With DFT (LDA), we obtain for the C11b moly disilicide(001) surface (3.9 Å film) a work function of 4.59 eV. Experiment gives MoSi2 (I4/mmm) a work function of 4.5 eV.